| compound | symmetry | theory | result |
|---|---|---|---|
| Mo5Re24 | I-43m | r2SCAN | stiffness coefficient c11 523 GPa; stiffness coefficient c12 278 GPa; stiffness coefficient c44 80.9 GPa |
| La2Pt2Ag | P4/mbm | r2SCAN | Ag 4d orbital occupancy per atom 9.8; barycentre of the filled part of the Ag 4d band referenced to the Fermi energy -4.72 eV |
| FeCa2LiN2 | #136 | r2SCAN | Bader partial charge averaged over Li sites 0.86 e; Bader partial charge averaged over Ca sites 1.42 e; Bader partial charge averaged over Fe sites 0.12 e; Bader partial charge averaged over N sites -1.91 e |
| Ag5Pd2Ca4 | #10 | r2SCAN | Fermi-level density of states 0.33 per eV per atom |